Calculated properties

* Ir₆SrSiSb₃ [P-6m2]: r2SCAN meta-GGA mean Bader basin volume (Sr) 16.5 Å³, mean Bader basin volume (Ir) 19.2 Å³, mean Bader basin volume (Si) 7.6 Å³, mean Bader basin volume (Sb) 18.2 Å³
* Zn₂Mg₃Sr₂ [C2/m]: r2SCAN meta-GGA electrons per atom (filled shells, Zn 3d) 10, band centre from the Fermi level (filled shells, Zn 3d) -7.33 eV
* Pt₃Ag₂O₈ [C2/m]: r2SCAN meta-GGA field gradient Vzz (Ag) -3.05 ×10²¹ V/m², field gradient's asymmetry (Ag) 0.63
* BiCa₂As [P4/mmm]: r2SCAN+rVV10 (remark: elastically unstable) density 5.67 g/cm³